Simulation summary

[r2SCAN+rVV10] trigonal Ta₂C(0001) on monoclinic La₂Si₂O₇(011) (remark: this method failed a lab check: work of separation): work of separation = 1.03 J/m²